DFT results

Task: estimate the GGA-PBEsol result for SrTiO3 (perovskite, 8 f.u. cell, 3 Ba in place of Sr) (one fully relaxed SQS supercell, Cm symmetry, apc ≤ bpc ≤ cpc) (remark: not checked against measurements; omits the quantum motion that keeps real SrTiO3 non-polar; includes local shifts around the defects).
Answer: mean polar displacement of Ti along a 0.066 Å, mean polar displacement of Ti along b 0.072 Å and mean polar displacement of Ti along c 0.072 Å

Task: estimate the r2SCAN+rVV10 result for Ruddlesden-Popper Sr2TiO4 with 1 K_Sr + 1 Ta_Ti in a supercell of 4 formula units (lowest arrangement found, stress-free, space group Pmm2, the ideal Ruddlesden-Popper cell's axes a ≤ b) (remark: not checked against measurements; includes local shifts around the defects).
Answer: mean polar displacement of Ti along a 0.000 Å, mean polar displacement of Ti along b 0.000 Å, mean polar displacement of Ti along c 0.030 Å and ionic polarization from formal charges 2.7 μC/cm²

Q: What does r2SCAN+rVV10 give for (Ga, V) co-doped rutile TiO2 with 1 Ga and 1 V on Ti sites in 8 formula units (lowest-energy configuration found, relaxed to zero stress, space group P1, parent rutile axes with a ≤ b) (remark: not checked against measurements; undoped rutile TiO2 comes out much too soft; includes local shifts around the defects)?
A: The mean polar displacement of Ti along a is 0.024 Å, the mean polar displacement of Ti along b is 0.014 Å and the mean polar displacement of Ti along c is 0.030 Å.

Q: What does r2SCAN+rVV10 give for perovskite SrTiO3 with 1 Cd for Sr in 8 formula units (stress-free, space group C2, pseudocubic axes a ≤ b ≤ c) (remark: not checked against measurements; functionals disagree on whether it's polar; omits the quantum motion that keeps real SrTiO3 non-polar; includes local shifts around the defects)?
A: The mean polar displacement of Ti along a is 0.046 Å, the mean polar displacement of Ti along b is 0.046 Å and the mean polar displacement of Ti along c is 0.000 Å.

Q: What does GGA-PBEsol give for oxygen-deficient Al-doped rutile TiO2 (2 Ti-site Al and 1 O vacancy in 8 f.u.) (lowest-energy configuration found, (110) film strained 50% of the way to the RuO2 lattice, space group Cm, ideal rutile axes with a ≤ b) (remark: not checked against measurements; undoped rutile TiO2 comes out much too soft; includes local shifts around the defects)?
A: The mean polar displacement of Ti along a is 0.043 Å, the mean polar displacement of Ti along b is 0.043 Å and the mean polar displacement of Ti along c is 0.066 Å.

Q: What does DFT-LDA give for rutile TiO2 with 2 Al for Ti and 1 O vacancy in 16 formula units (lowest arrangement found, (110) film strained 50% of the way to the lattice of IrO2, space group Cm, the ideal rutile cell's axes a ≤ b) (remark: not checked against measurements; the rutile cell can't hold a distortion that may lower it; for one orientation of the dopants; undoped rutile TiO2 comes out much too soft; includes local shifts around the defects)?
A: The mean polar displacement of Ti along a is 0.038 Å, the mean polar displacement of Ti along b is 0.038 Å and the mean polar displacement of Ti along c is 0.075 Å.

Q: What does GGA-PBEsol give for anatase TiO2 with 4 Ta_Ti + 1 Ti vacancy per 12 f.u. (stress-free P1 structure, lowest-energy arrangement identified, parent anatase axes, a ≤ b) (remark: not checked against measurements; includes local shifts around the defects)?
A: The mean polar displacement of Ti along a is 0.015 Å, the mean polar displacement of Ti along b is 0.008 Å, the mean polar displacement of Ti along c is 0.034 Å and the ionic polarization from formal charges is 1.1 μC/cm².

Task: estimate the GGA-PBEsol result for rutile TiO2 with 1 Ti replaced by In and 1 by P in a supercell of 8 formula units (lowest-energy configuration in the search, zero-stress geometry, symmetry Cm, a ≤ b along the parent rutile axes) (remark: not checked against measurements; undoped rutile TiO2 comes out much too soft; includes local shifts around the defects).
Answer: mean polar displacement of Ti along a 0.041 Å, mean polar displacement of Ti along b 0.041 Å and mean polar displacement of Ti along c 0.036 Å

Q: What does DFT-LDA give for TiO2 with a rutile-type crystal structure ((100) film clamped to the lattice of RuO2, space group Pnn2, the ideal rutile cell's axes) (remark: not checked against measurements; undoped rutile TiO2 comes out much too soft)?
A: The mean polar displacement of Ti along a is 0.000 Å, the mean polar displacement of Ti along b is 0.000 Å and the mean polar displacement of Ti along c is 0.150 Å.

Q: What does DFT-LDA give for perovskite-structured SrTiO3 ((001) layer biaxially strained by -3%, I4cm space group, pseudocubic a axis no longer than b) (remark: not checked against measurements; omits the quantum motion that keeps real SrTiO3 non-polar)?
A: The mean polar displacement of Ti along a is 0.000 Å, the mean polar displacement of Ti along b is 0.000 Å and the mean polar displacement of Ti along c is 0.116 Å.

Q: What does GGA-PBEsol give for rutile TiO2 with 1 Sn for Ti in 8 formula units ((110) film clamped to the lattice of IrO2, space group P1, the ideal rutile cell's axes a ≤ b) (remark: not checked against measurements; undoped rutile TiO2 comes out much too soft; includes local shifts around the defects)?
A: The mean polar displacement of Ti along a is 0.031 Å, the mean polar displacement of Ti along b is 0.005 Å and the mean polar displacement of Ti along c is 0.093 Å.

Task: estimate the DFT-LDA result for anatase-phase TiO2 with 1 Ti replaced by V and 1 O replaced by N in a cell of 8 formula units (lowest-energy configuration found, zero stress, space group Cm, ideal anatase axes with a ≤ b) (remark: not checked against measurements; includes local shifts around the defects).
Answer: mean polar displacement of Ti along a 0.000 Å, mean polar displacement of Ti along b 0.003 Å, mean polar displacement of Ti along c 0.002 Å and ionic polarization from formal charges 8.7 μC/cm²

Task: estimate the DFT-LDA result for perovskite SrTiO3 with 1 La for Sr and 1 Al for Ti in 4 formula units (lowest arrangement found, (001) film at +1% biaxial strain, space group P1, pseudocubic axes a ≤ b) (remark: not checked against measurements; for one orientation of the dopants; omits the quantum motion that keeps real SrTiO3 non-polar; includes local shifts around the defects).
Answer: mean polar displacement of Ti along a 0.019 Å, mean polar displacement of Ti along b 0.005 Å and mean polar displacement of Ti along c 0.007 Å

Task: estimate the DFT-LDA result for oxygen-deficient La-doped rutile TiO2 (2 Ti-site La and 1 O vacancy in 12 f.u.) (lowest-energy configuration found, relaxed to zero stress, space group P1, parent rutile axes with a ≤ b) (remark: not checked against measurements; the rutile cell is probably only metastable; the rutile cell is partly reconstructed; the rutile cell can't hold a distortion that may lower it; an anion lies between two sites, so this means little; undoped rutile TiO2 comes out much too soft; includes local shifts around the defects).
Answer: mean polar displacement of Ti along a 0.102 Å, mean polar displacement of Ti along b 0.144 Å and mean polar displacement of Ti along c 0.067 Å

Q: What does GGA-PBEsol give for perovskite-structured PbTiO3 (biaxially strained (001) film, ε = 0%, Amm2 structure, pseudocubic axes apc ≤ bpc) (remark: not checked against measurements)?
A: The mean polar displacement of Ti along a is 0.182 Å, the mean polar displacement of Ti along b is 0.182 Å and the mean polar displacement of Ti along c is 0.000 Å.

Q: What does GGA-PBEsol give for SrTiO3 (perovskite, 8 f.u. cell, 4 Ca in place of Sr) (one quasi-random supercell, film orientation: (110), biaxial strain: +2%, space group: P1, pseudocubic axes: a ≤ b) (remark: not checked against measurements; the perovskite cell's tilts and polarity may come from its cation order; for one orientation of the dopants; omits the quantum motion that keeps real SrTiO3 non-polar; includes local shifts around the defects)?
A: The mean polar displacement of Ti along a is 0.044 Å, the mean polar displacement of Ti along b is 0.166 Å and the mean polar displacement of Ti along c is 0.083 Å.

Q: What does GGA-PBEsol give for rutile-phase TiO2 with 2 substitutional Zr on the Ti sublattice per 8-formula-unit supercell (single SQS, zero stress, space group P1, ideal rutile axes with a ≤ b) (remark: not checked against measurements; undoped rutile TiO2 comes out much too soft; includes local shifts around the defects)?
A: The mean polar displacement of Ti along a is 0.032 Å, the mean polar displacement of Ti along b is 0.081 Å and the mean polar displacement of Ti along c is 0.011 Å.

Q: What does r2SCAN+rVV10 give for perovskite SrTiO3 with 1 Zr for Ti in 4 formula units ((001) film clamped to the lattice of LaNiO3, space group P4, pseudocubic axes a ≤ b) (remark: not checked against measurements; for one orientation of the dopants; omits the quantum motion that keeps real SrTiO3 non-polar; includes local shifts around the defects)?
A: The mean polar displacement of Ti along a is 0.000 Å, the mean polar displacement of Ti along b is 0.000 Å and the mean polar displacement of Ti along c is 0.136 Å.

Task: estimate the GGA-PBEsol result for rutile TiO2 ((101) film strained 25% of the way to the lattice of WO2, space group P1, the ideal rutile cell's axes) (remark: not checked against measurements; its symmetry isn't settled; undoped rutile TiO2 comes out much too soft).
Answer: mean polar displacement of Ti along a 0.000 Å, mean polar displacement of Ti along b 0.000 Å, mean polar displacement of Ti along c 0.001 Å and ionic polarization from formal charges 0.1 μC/cm²

Q: What does DFT-LDA give for BaTiO3 (perovskite, 8 f.u. cell, 1 Si in place of Ti) (fully relaxed, R3m, pseudocubic setting, a ≤ b ≤ c) (remark: not checked against measurements; functionals give different space groups; includes local shifts around the defects)?
A: The mean polar displacement of Ti along a is 0.063 Å, the mean polar displacement of Ti along b is 0.063 Å and the mean polar displacement of Ti along c is 0.063 Å.

Q: What does r2SCAN+rVV10 give for anatase TiO2 with 1 P for Ti and 1 N for O in 8 formula units (lowest arrangement found, stress-free, space group P1, the ideal anatase cell's axes a ≤ b) (remark: not checked against measurements; includes local shifts around the defects)?
A: The mean polar displacement of Ti along a is 0.070 Å, the mean polar displacement of Ti along b is 0.008 Å and the mean polar displacement of Ti along c is 0.046 Å.

Task: estimate the GGA-PBEsol result for anatase TiO2 with 1 Sc for Ti and 1 interstitial H in 16 formula units (lowest arrangement found, stress-free, space group Pm, the ideal anatase cell's axes a ≤ b) (remark: not checked against measurements; includes local shifts around the defects).
Answer: mean polar displacement of Ti along a 0.013 Å, mean polar displacement of Ti along b 0.000 Å, mean polar displacement of Ti along c 0.004 Å and ionic polarization from formal charges 1.2 μC/cm²

Q: What does DFT-LDA give for anatase-type TiO2 containing 1 oxygen vacancy and 1 Ti-site Pb for every 16 formula units (most stable configuration found, fully relaxed, Pm symmetry, ideal anatase axes, a ≤ b) (remark: not checked against measurements; includes local shifts around the defects)?
A: The mean polar displacement of Ti along a is 0.022 Å, the mean polar displacement of Ti along b is 0.000 Å, the mean polar displacement of Ti along c is 0.027 Å and the ionic polarization from formal charges is 10.5 μC/cm².

Q: What does DFT-LDA give for rutile TiO2 with 1 Si for Ti in 8 formula units ((110) film clamped to the lattice of SnO2, space group P1, the ideal rutile cell's axes a ≤ b) (remark: not checked against measurements; for one orientation of the dopants; undoped rutile TiO2 comes out much too soft; includes local shifts around the defects)?
A: The mean polar displacement of Ti along a is 0.012 Å, the mean polar displacement of Ti along b is 0.043 Å and the mean polar displacement of Ti along c is 0.076 Å.